Calculated properties

With one-shot HSE06 on r2SCAN+rVV10 orbitals and geometries, we obtain for an isolated slab with 8 metal-atom layers built from bulk P21/c ZrO2 in the (-101) orientation (after adsorption of 3 HCl per 35 Å² on each of the two surfaces) (remark: not checked against measurements; sensitive to the arrangement of H) an ionization potential change ΔI compared with the bare slab (bulk valence band top to vacuum level, both faces averaged) of 1.81 eV.
With one-shot HSE06 on r2SCAN+rVV10 orbitals and geometries, we obtain for a free-standing Hf0.5Zr0.5O2 slab (parent phase: tetragonal P42/nmc, orientation: (001), cation layers: 6) (indices defined for lattice constants 3.6, 3.6, 5.2 Å, hafnium and zirconium occupying alternate planes, double-sided adsorption with 2 HF per side in a 26 Å² cell) (remark: not checked against measurements; it may have no barrier to the lower form; sensitive to the arrangement of H; only metastable) an ionization potential change ΔI compared with the bare slab (bulk valence band top to vacuum level, both faces averaged) of -0.19 eV.